First-principles data

Compound, Symmetry, Theory, Remark, Onset of direct absorption at 1 per μm [eV], Theoretical onset above band gap [eV], Onset of direct absorption at 10 per μm [eV], Direct absorption at 589 nm [per μm], Efficiency of an ideal solar cell 0.5 μm thick by direct absorption [%]
tetragonal tungsten bronze Nb5Ba2NaO15, #100, r2SCAN shifted to the HSE06 gap, -, 4.49, 0.46, 4.76, 0.00, 0.0
LiBaCoH6, P312, r2SCAN shifted to the HSE06 gap, -, 3.78, 0.45, 4.62, 0.00, 0.3
Dy3O4Br, #63, r2SCAN shifted to the HSE06 gap, 4f levels left out, 6.00, 0.33, 6.58, 0.00, 0.0
C8H20N2NiO6, #14, r2SCAN+rVV10 shifted to the HSE06 gap, -, 6.94, 1.64, 7.21, 0.00, 0.0
In2Sr3O5Br2, #139, r2SCAN+rVV10 shifted to the HSE06 gap, -, 4.27, 1.05, 5.39, 0.00, 0.0
Y2ZnS4, Pnma, r2SCAN shifted to the HSE06 gap, -, 3.80, 0.42, 4.19, 0.00, 0.6
CaNb2O6, C2/m, r2SCAN shifted to the HSE06 gap, -, 5.64, 0.37, 5.91, 0.00, 0.0
RbCsSbF5, #63, r2SCAN shifted to the HSE06 gap, -, 6.24, 0.11, 6.35, 0.00, 0.0